DFT results

- TlLuTe2 (P63/mmc): r2SCAN+rVV10 volume 33 Å³/atom
- lithium uranium sulfide (Li2US2) (No. 139): GGA-PBE largest atomic moment 2.72 μB, magnetisation 0.51 T, size of the spin polarisation at Fermi level 77 %, lead of parallel spins over the best other order 3 meV per magnetic atom
- manganese iron boride (MnFe2B4) (No. 71): r²SCAN energy of formation -0.3 eV/atom
- Ag2PdCl6 (Pnnm): r²SCAN volume 23 Å³/atom
- gadolinium nickel antimonide (Gd6NiSb2) (No. 189): GGA-PBE net moment 5.2 μB/atom
- KLuTe2 (R-3m): HSE calculated band gap 2.0 eV
- ThNH (R-3m): r2SCANh net moment 0.0 μB/atom
- intermetallic LiRh3 (No. 44): GGA-PBE shear modulus 85 GPa, Young's modulus 220 GPa
- NaSH (R3m): r²SCAN net moment 0.0 μB/atom
- intermetallic W2MoIr6Zn (No. 6), spin polarisation off: r²SCAN volume 15 Å³/atom
- Ag3Co2F7 (Imm2): r2SCAN+U density 6.05 g/cm³, energy above competing phases 45 meV/atom
- LuAsO3 (No. 148): HSE calculated band gap 4.5 eV
- I-copper tungsten selenide: HSEsol net moment 0.0 μB/atom
- calcium platinum nitride (Ca2PtN2) (No. 139): r²SCAN calculated least direct gap 0.33 eV
- iron boride (Fe10B3) (No. 15), double counting: fixed, kelvin: 600: PBEsol+DMFT at 600 K with a fixed double counting, paramagnetic paramagnet's gap by DMFT 0.0 eV, lasting local moment by DMFT 1.9 μB, instantaneous local moment by DMFT 2.48 μB
- PbVTe3 (Cmcm): GGA-PBE largest atomic moment 1.16 μB, magnetisation 0.00 T, size of the spin polarisation at Fermi level 0.0 %, lead of parallel spins over the best other order -14 meV per magnetic atom
- sodium lithium magnesium sulfide (NaLiMgS2) (No. 156): r2SCANh calculated band gap 4.2 eV
- N5S5Cl (No. 15): r2SCAN+D4 net moment 0.0 μB/atom
- iron osmium oxide (FeOsO4) (No. 14): r2SCAN+U volume 11 Å³/atom
- thallium mercury fluoride (Tl2HgF4) (No. 123): r²SCAN energy of formation -1.7 eV/atom
- Li4Mn3O8 (F222): r2SCAN+U largest atomic moment 2.60 μB, magnetisation 0.81 T, lead of parallel spins over the best other order 7 meV per magnetic atom
- tantalum nitride (Ta7N9) (No. 174): GGA-PBE net moment 0.0 μB/atom
- Sr3SnSe4 (Fmm2): DD-RSH-CAM with spin-orbit coupling calculated excess of the least direct gap over the band gap by DD-RSH-CAM 0.04 eV
- Cs3BaAsI2 (No. 187): r²SCAN net moment 0.0 μB/atom
- intermetallic CeGdNi2 (No. 38): r²SCAN energy of formation -0.3 eV/atom
- rubidium niobate (No. 99): r²SCAN net moment 0.0 μB/atom
- Cs2K3Zn5As5 (Cm): r2SCAN+rVV10 energy of formation -0.6 eV/atom
- LaBiO2I2 (No. 99): HSE06+D3 volume 24 Å³/atom
- strontium perchlorate (No. 12): r²SCAN density 3.38 g/cm³, energy above competing phases 110 meV/atom, cohesive energy 3.15 eV/atom; vs experiment: Sr(ClO4)2 (phase not stated): density = 3 g/cm³ (298 K)
- iron molybdenum chloride (FeMoCl6) (No. 9): r2SCAN+rVV10 net moment 0.2 μB/atom
- anhydrous magnesium sulfate (No. 63): GGA-PBE net moment 0.0 μB/atom
- CrVSCl3 (No. 15): r2SCAN+U+rVV10 largest altermagnetic splitting 0.44 eV, mean altermagnetic splitting 0.084 eV, lead of the best altermagnetic order over the best other 13.0 meV per magnetic atom